Computed values

Within r2SCAN, the (100) surface of Al1 As1 In2 Sb2 [I-4m2] (4.4 Å thick film) is found to have an E_vac − E_CBM of 3.8 eV.
Within WC, the (100) surface of Cl1 H1 K2 O1 [P2_1/m] (12.1 Å thick film) is found to have an E_vac − E_CBM of 0.4 eV.
Within LDA, the (100) surface of tetragonal double perovskite Sr2ZnWO6 (5.5 Å thick film) is found to have an E_vac − E_CBM of 1.9 eV.
Within HSE12, the (001) surface of K2UO4 [I4/mmm] (13.2 Å film) (remark: doubtful: the k-points may have missed a band edge, or a crossing of bands) is found to have an E_vac − E_CBM of 0.5 eV.
The (100) surface of stannite Cu2HgGeS4 [I-42m] (5.5 Å film) was studied in r2SCAN, where its E_vac − E_CBM equals 4.8 eV.
Within HSE06, the (11-20) surface of KNaCu2Te2 [P-3m1] (6.6 Å film) is found to have an E_vac − E_CBM of 2.6 eV.
The (11-20) surface of AlB3As4 [R3m] (7.0 Å film) was studied in HSE06 (remark: doubtful: this k-mesh is coarse for a metal), where its E_vac − E_CBM equals 4.3 eV.
Within r2SCAN, the (11-20) surface of B1 In1 P2 [R3m] (9.1 Å thick film) is found to have an E_vac − E_CBM of 4.3 eV.
A gallium dopant on an indium site in a sheet of In1 Si1 Te3 (1/6 substitution) was studied in PBEsol, where its E_vac − E_CBM equals 4.5 eV.
A freestanding sheet of Ge1 In1 Sb1 Te4 [R3m] (thickness 1 layer) was studied in SCAN (remark: doubtful), where its E_vac − E_CBM equals 4.4 eV.
Within MS0, a sheet of BiSbSeTe2 [R-3m] (2 layers) is found to have an E_vac − E_CBM of 4.6 eV.
Within AM05, the (010) surface of Al3 Ga1 P2 Sb2 [Cm] (4.1 Å thick film) is found to have an E_vac − E_CBM of 3.5 eV.